CsAsCl6 [F-43m], on the lattice of CsVCl6 by PBEsol -> bulk modulus B$_{0}$ 8 GPa
YTiZr$_{6}$Cu$_{4}$ [I4mm, no. 107] by PBEsol -> bulk modulus B$_{0}$ 107 GPa
Hf$_{4}$GaSe$_{8}$ [F$\bar{4}$3m, no. 216] by SevenNet-0 (machine-learned potential) -> bulk modulus B$_{0}$ 35 GPa
IrCu$_{2}$Al$_{4}$ [Cmmm, no. 65] by HSEsol -> bulk modulus B$_{0}$ 151 GPa
YGe$_{3}$ [I4/mmm, no. 139], on the lattice of YSi3 by r²SCAN -> bulk modulus B$_{0}$ 131 GPa
ZrW2 [Fd-3m] by PBEsol -> bulk modulus B$_{0}$ 228 GPa
Mn2Co3Si [P63/mmc] by r²SCAN -> bulk modulus B$_{0}$ 163 GPa
Cd$_{2}$Be$_{3}$Te$_{5}$ [I$\bar{4}$m2, no. 119] by PET-OMat-S (machine-learned potential) -> bulk modulus B$_{0}$ 47 GPa
Pb$_{2}$Cd$_{3}$SnS$_{6}$ [P3m1, no. 156] by PET-OMAD-S (machine-learned potential) -> bulk modulus B$_{0}$ 65 GPa
Co$_{3}$Pt$_{2}$PdNi$_{2}$ [Pmmm, no. 47] by EAM (force field) -> bulk modulus B$_{0}$ 203 GPa
AuAgGe$_{4}$P$_{4}$ [P2/c, no. 13] by PET-OMat-S (machine-learned potential) -> bulk modulus B$_{0}$ 58 GPa
Nb2MnFeIr2Al2 [P-4m2] by PBEsol -> bulk modulus B$_{0}$ 236 GPa
UNa2F6 [P321, trigonal] by SevenNet-0 (machine-learned potential) -> bulk modulus B$_{0}$ 43 GPa
Ta$_{3}$V$_{2}$CN$_{4}$ [P3m1, no. 156] by r²SCAN -> bulk modulus B$_{0}$ 334 GPa
Ba4Al6O12S [I-43m] by MACE-MPA-0 (machine-learned potential) -> bulk modulus B$_{0}$ 69 GPa
La$_{4}$In$_{5}$Te$_{13}$ [Pbam, no. 55] by r²SCAN -> bulk modulus B$_{0}$ 46 GPa